Calculated properties

tetragonal BaO3Ti, P-for-Ti substitution (P_Ti), chemical potentials referenced to the elemental phases / r2SCAN with HSE06 band edges (remark: the perfect host is probably unstable at 0 K; not checked against measurements) / ΔHf (EF = E_VBM + Eg/2): 2.83 eV / thermodynamically stable charge state at EF = E_VBM + Eg/2: 1 e
organosilicate glass (SiCOH) with CH3/Si = 1/3 (Si30C10O55H30 model), reaction Si-CH3 + NH3 → Si-NH2 + CH4 of one molecule with one Si-CH3 bond, attack on Si bonded to 3 O and 1 C, cleaving one 1.84 Å bond to C that carries 3 H and 1 Si, at 107°, 113° and 114° to that bond, site chosen for low TS energy / rev-vdW-DF2 on r2SCAN+rVV10 geometries (remark: the same calculation in r2SCAN+rVV10 missed its lab check on reaction energies; the glass is a bond-switching model) / E_products − E_reactants (free molecule and empty glass as reactants, byproduct removed to the gas phase): -0.66 eV
β-N4Si3, Mn-for-Si substitution (Mn_Si), charge +1, spin 1, about Cs symmetry, nucleus: N with 2 Si at 1.75 to 1.76 Å and 1 Mn at 1.78 Å, 1.78 Å from the atom with the most spin, mean of 2 alike / hybrid DFT (HSE06) / isotropic ¹⁴N hfcc: -2.66 MHz / ¹⁴N anisotropic hyperfine constant b (A∥ = a + 2b): 2.10 MHz / CQ(¹⁴N): -1.95 MHz / asymmetry of the EFG tensor: 0.69 / net spin within the atom's Voronoi cell: 0.025 electrons / Ns↑ − Ns↓ in the atom's PAW sphere: -0.002 electrons
substitutional F at the O site in amorphous InGaZnO4, O site with O–In bonds of 2.05, 2.06 and 2.12 Å before defect formation, εF at the CBM, μ = ½E(F2) and ½E(O2) / DD-PBE0 (remark: a learned potential made the glass; not checked against measurements; one site in one model; includes a lasting rearrangement of the glass) / charged-state formation energy (q = -1): 1.21 eV
hexagonal CSi (space group P63mc), Si vacancy at the C core of the Frank partial of vacancy type, 4H polytype, b = 1/4[0001], ξ along ⟨11-20⟩, faulted (0001) plane, lowest-energy core among those searched, 12.3 Å line length per defect / DFT (r2SCAN) (remark: not checked against measurements; a neighbour fills the vacancy at the core or in the bulk) / -2/-3 charge-state transition energy in the bulk crystal, away from the dislocation, referenced to the bulk valence band edge: 2.33 eV
As in place of one Ti atom 4.7 Å below the Si-terminated C54-TiSi2(111) surface, axes a < b < c / r2SCAN+rVV10 on rescaled rev-vdW-DF2 geometries (remark: the same calculation in rev-vdW-DF2 missed its lab check on pure metals; the clean surface is partly reconstructed) / E_form(As_Ti) with respect to AsH3(g) − 3/2 H2(g) and solid Ti: 4.09 eV
hexagonal NiP2Zr2 (space group P63/mmc), at the r2SCAN equilibrium geometry / r2SCAN with spin–orbit coupling + Boltzmann transport with a constant relaxation time (remark: the same calculation in r2SCAN missed its lab check on Hall coefficients for a constant mean free path) / low-field ordinary Hall constant at 295 K for a field applied along the a direction (positive if hole-like): -30.8 ×10⁻¹⁰ m³/C / ordinary weak-field Hall coefficient at 295 K with the field along the c axis (negative for electron-like carriers): -20.7 ×10⁻¹⁰ m³/C / ordinary Hall coefficient R0 in the weak-field limit at 295 K, averaged over directions (negative for electron-like carriers): -27.4 ×10⁻¹⁰ m³/C
Si(OEt)4 adsorbed on bare Si0.5Ge0.5(100), with buckled dimers (p(2×2)), 0.82 intact molecules per nm² / r2SCAN+rVV10 (remark: one random arrangement of the alloy) / closest bonding distance of adsorbate O to surface Si: 1.88 angstrom / largest Δd(Si-O) on adsorption: 0.094 angstrom / largest Δd(C-O) on adsorption: 0.073 angstrom / largest change in d(C–C) from the free to the adsorbed molecule: -0.012 angstrom
RhCl(PF3)2 on Si-precovered Rh(111) (10.2 Si/nm²), A = 1.57 nm² / rev-vdW-DF2 (remark: this method missed its lab check on clean surfaces; an adsorbed state may be short-lived; it may split as it lands) / adsorption energy ΔE_ads (exothermic negative): -3.83 eV
bare Ru(0001), reaction [C6H4N3]H* + Hf(NMe2)4 → [C6H4N3]Hf(NMe2)3* + HNMe2 (Hf(NMe2)4 = tetrakis(dimethylamido)hafnium) at a full inhibitor layer of benzotriazole (bound by benzotriazole → C6H5N3*; 1.9 per nm²), 1.57 nm² cell, gas at 10 Pa / transition-state theory on optB88-vdW//r2SCAN+rVV10 (remark: not checked against measurements; a higher saddle may lie on the way; with estimated vibrations) / activation energy of the reaction from the adsorbed state, from the local Arrhenius slope at 250 °C: 0.47 eV / decadic logarithm of the rate coefficient in s⁻¹ for reaction out of the adsorbed state at 250 °C: 8.6 / log10 of the reverse rate constant in s⁻¹ at 250 °C: 6.9 / log10 of the fraction of impinging molecules that react at 250 °C: -1.7
amorphous In-Ga-Zn oxide (In:Ga:Zn = 2:1:2), H atom (of a hydroxyl; nearest O at 0.997 and 1.70 Å; its O has Ga at 1.91 Å (which has 4 O), Zn at 2.08 Å (5 O), In at 2.57 Å (6 O)) at interstitial H (charge +1; as a hydroxyl; nearest metals Ga at 2.3 Å, Ga at 2.5 Å, Zn at 2.7 Å, Ga at 3.3 Å and In at 3.3 Å) / HSE06 on r2SCAN geometries (remark: such values missed their lab check, which had only other elements; a learned potential made the glass; includes a lasting rearrangement of the glass) / NQCC C_Q for ²H: 0.205 MHz / asymmetry ηQ of the quadrupole coupling tensor: 0.05
W-segregated Ru(0001)/TiN(001) coincidence interface, solute coverage 1 atom per 1.01 nm², 16:11 coincidence cell, 4.3° rotation, TiN strained 3.1% and -0.2% / RPBE (remark: the same calculation in r2SCAN missed its lab check; an idealized interface, with no sites tried inside the TiN) / Rice-Wang change in work of separation per solute atom, solute on the Ru fracture surface (negative if embrittling): -0.06 eV
reaction 5 TaF5(g) + 7/2 H2(g) + 6 NH3(g) → Ta5N6(s) + 25 HF(g) / rev-vdW-DF2 (remark: this method missed its lab check, putting depositions too far uphill) / ΔE_elec of reaction: 17.63 eV / reaction Gibbs energy at 200 °C with all gaseous species at partial pressures of 1 bar: 11.41 eV / reaction Gibbs energy at 300 °C with all gaseous species at partial pressures of 1 bar: 10.17 eV / reaction Gibbs energy at 400 °C with all gaseous species at partial pressures of 1 bar: 8.91 eV
H interstitial inside the layer of free-standing monolayer 2H-MoSe2 / hybrid DFT (HSE06) (remark: such sites, shapes and spins missed their lab check) / minimum H–Mo distance for defect charge -1: 1.72 angstrom / Bader charge of H for the defect in charge state -1: -0.20 e
clean Co(0001), reaction MoO2Cl2 → MoOCl2* + O* at a full inhibitor layer of (dimethylamino)trimethylsilane (bound by SiMe3(NMe2) → SiC5H14N* + ½ H2; 2.0 per nm²), less one molecule per cell,, supercell area of 1.47 nm² / r2SCAN+rVV10 / Bader charge of the reacting Mo atom at the transition state: 1.56 e / Bader charge of the reacting O atom at the transition state: -1.06 e
3-layer GaSe with AbbA BccB CaaC stacking, stacking order: bottom → top, anions: uppercase / rev-vdW-DF2 (remark: not checked against measurements) / change in average atomic-site electrostatic potential from layer 1 to layer 2 (numbered from the bottom up): -14.2 mV / change in average atomic-site electrostatic potential from layer 2 to layer 3 (numbered from the bottom up): -34.8 mV